Calculated properties

HSE06 gives cadmium at a substitutional site in elemental silicon-I (charge -1, spin 1/2, about Cs symmetry, nucleus: Si with 4 Si at 2.34 to 2.36 Å, 6.12 Å from the atom with the most spin) (remark: sensitive to the k-mesh) a Voronoi spin population of the atom of 0.020 electrons, a s-orbital spin population in the atom's PAW sphere of 0.001 electrons, a PAW-sphere p spin population of the atom of 0.008 electrons and a d-projected spin magnetization within the atom's PAW sphere of 0.001 electrons.